First-principles data

Within HSE06 on r2SCAN geometries, an H atom (neighbours Ga at 1.63 Å (which has 3 O), Zn at 1.77 Å (4 O); nearest O at 2.59 and 2.61 Å) at an O vacancy holding one H (charge +1; as H on metal; the missing O was bonded to 1 In, 1 Ga and 1 Zn; nearest metals Ga at 1.7 Å, Zn at 2.0 Å, In at 2.3 Å, Ga at 2.8 Å and Ga at 3.3 Å) in low-density amorphous InGaZnO$_{4}$ (5.53 g/cm³) (remark: such values missed their lab check, which had only other elements; a learned potential made the glass; includes a lasting rearrangement of the glass) is found to have a ²H quadrupole coupling C_Q (eQV_zz/h) of 0.071 MHz and an asymmetry η$_{Q}$ of the quadrupole coupling tensor of 0.33.